Relaxed structures from a DFT study of Sc on Ga's site next to interstitial N in GaN (P63mc)

They can include metastable forms, forms that only their symmetry keeps from distorting, and reference structures, such as a clean host or a free molecule. Many lattices were held, and may come from another functional. Learned potentials proposed many of the starting structures, and made any amorphous part.

A supercell with the defect (77 Ga, 79 N and 1 Sc atoms, charge -1), relaxed in r2SCAN:
157
Lattice="11.1438 -2.7574 5.1846 -1.592 -8.2721 10.3692 6.3679 -5.5148 -10.3692" pbc="T T T"
N 7.901 -6.426 -8.408
Ga 6.333 -7.351 -7.769
N 12.717 -7.337 -5.91
N 9.522 -7.367 -5.774
N 6.363 -7.349 -5.82
N 4.775 -4.594 -5.835
Ga 6.377 -9.183 -5.176
Ga 9.541 -9.198 -5.154
Ga 4.773 -6.43 -5.192
Ga 7.95 -6.431 -5.168
Ga 11.152 -6.439 -5.224
N 12.724 -9.191 -3.262
N 6.369 -3.711 -3.251
N 6.369 -9.188 -3.225
N 9.55 -9.205 -3.21
N 15.9 -9.184 -3.229
N 4.771 -6.446 -3.247
N 7.959 -6.445 -3.229
N 11.141 -6.436 -3.249
N 3.17 -3.668 -3.247
Ga 4.774 -10.107 -2.592
Ga 7.956 -10.11 -2.582
Ga 11.151 -10.119 -2.595
Ga 14.308 -10.104 -2.61
Ga 9.558 -7.358 -2.596
Ga 12.727 -7.359 -2.613
Ga 6.366 -7.346 -2.589
Ga 15.904 -7.346 -2.604
Ga 4.749 -4.607 -2.617
Ga 7.989 -4.604 -2.588
N 14.333 -10.097 -0.653
N 12.746 -7.366 -0.654
N 4.639 -4.666 -0.696
N 8.134 -4.702 -0.681
N 6.345 -12.855 -0.629
N 4.769 -10.102 -0.639
N 7.942 -10.08 -0.634
N 11.157 -10.139 -0.638
N 3.161 -7.38 -0.643
N 9.591 -7.398 -0.645
N 6.364 -7.337 -0.634
N 11.207 -4.612 -0.648
N 3.045 -1.823 -0.646
Ga 11.147 -11.98 0.01
Ga 4.753 -11.938 0.001
Ga 7.917 -11.899 0.011
Ga 14.351 -11.922 -0.002
Ga 6.351 -9.17 0.004
Ga 9.571 -9.216 -0.004
Ga 12.737 -9.198 -0.005
Ga 4.738 -6.454 -0.004
Ga 8.011 -6.474 -0.004
Ga 11.161 -6.443 -0.009
Ga 14.325 -6.436 -0.011
Sc 6.372 -3.751 0.013
Ga 3.159 -3.656 0.007
Ga 1.494 -0.91 0.009
N 14.33 -11.943 1.95
N 9.563 -9.2 1.948
N 12.737 -9.19 1.95
N 11.148 -6.436 1.947
N 9.559 -3.679 1.944
N 11.135 -11.961 1.961
N 4.763 -11.939 1.954
N 7.929 -11.913 1.958
N 3.18 -9.196 1.953
N 6.357 -9.176 1.955
N 7.978 -6.455 1.952
N 1.603 -6.43 1.951
N 4.76 -6.441 1.951
N 3.172 -3.666 1.966
N 9.367 -14.615 2.1
N 6.374 -3.766 2.115
Ga 6.306 -1.819 2.313
Ga 6.355 -12.861 2.594
Ga 12.737 -12.878 2.588
Ga 9.516 -12.814 2.649
Ga 4.773 -10.104 2.595
Ga 7.955 -10.086 2.585
Ga 11.151 -10.118 2.59
Ga 14.326 -10.112 2.592
Ga 3.183 -7.361 2.596
Ga 9.563 -7.363 2.59
Ga 12.735 -7.351 2.598
Ga 6.366 -7.333 2.581
Ga 1.587 -4.594 2.596
Ga 4.754 -4.607 2.633
Ga 7.983 -4.617 2.628
Ga 11.144 -4.595 2.583
Ga 3.101 -1.842 2.658
N 14.319 -15.623 4.545
N 6.375 -12.869 4.544
N 12.728 -12.872 4.54
N 1.618 -10.116 4.541
N 7.976 -10.105 4.528
N 11.15 -10.111 4.542
N 9.545 -7.358 4.542
N 6.372 -7.338 4.531
N 12.706 -7.348 4.549
N 11.087 -4.6 4.536
N 9.548 -12.839 4.586
N 4.791 -10.112 4.55
N 3.206 -7.363 4.551
N 1.591 -4.599 4.552
N 4.746 -4.61 4.581
N 7.96 -4.606 4.575
Ga 12.694 -14.723 5.144
Ga 6.396 -9.176 5.149
Ga 6.353 -3.646 5.12
Ga 4.779 -11.963 5.174
Ga 14.312 -11.963 5.184
Ga 7.955 -11.934 5.194
Ga 11.15 -11.945 5.194
Ga 3.197 -9.197 5.191
Ga 9.562 -9.191 5.181
Ga 12.735 -9.184 5.181
Ga 1.63 -6.434 5.195
Ga 4.786 -6.44 5.199
Ga 7.962 -6.436 5.192
Ga 11.125 -6.433 5.185
Ga 9.523 -3.669 5.192
N 12.724 -14.708 7.116
N 7.973 -11.94 7.133
N 11.155 -11.945 7.143
N 6.435 -9.175 7.075
N 9.584 -9.185 7.127
N 1.604 -6.435 7.147
N 7.968 -6.433 7.141
N 11.14 -6.429 7.14
N 3.195 -9.203 7.156
N 4.781 -6.452 7.151
Ga 4.84 -10.109 7.675
Ga 9.56 -12.875 7.769
Ga 12.737 -12.878 7.771
Ga 1.585 -10.11 7.786
Ga 7.999 -10.108 7.773
Ga 11.164 -10.109 7.777
Ga 0.011 -7.353 7.787
Ga 3.189 -7.362 7.796
Ga 6.382 -7.363 7.774
Ga 9.557 -7.353 7.779
N 5.312 -10.189 9.489
N 8.138 -10.122 9.712
N 11.213 -10.114 9.727
N 3.136 -7.296 9.738
N 6.403 -7.318 9.722
N 9.571 -7.345 9.734
Ga 8.019 -11.959 10.349
Ga 6.594 -9.138 10.349
Ga 11.176 -11.951 10.365
Ga 9.651 -9.184 10.381
N 4.329 -10.094 10.549
Ga 2.868 -9.039 10.516
N 11.147 -11.942 12.316
N 6.431 -9.175 12.291
N 9.577 -9.187 12.332
Ga 7.971 -10.116 12.961
